First-principles data

With DD-PBE0 on HSE06 geometries, we obtain for C on Al's site next to Ga on Al's site in α-Al2O3 (R-3c) (charge +3, spin 1, about C1 symmetry, nucleus: O with 4 Al at 1.89 to 2.05 Å, 4.49 Å from the atom with the most spin) an isotropic part of the ¹⁷O hyperfine tensor of -18.4 MHz, an anisotropic ¹⁷O hyperfine coupling constant b (A∥ = a + 2b) of -17.4 MHz, a quadrupolar coupling constant χ of oxygen-17 of -1.66 MHz and a local spin population from Voronoi analysis of 0.200 electrons.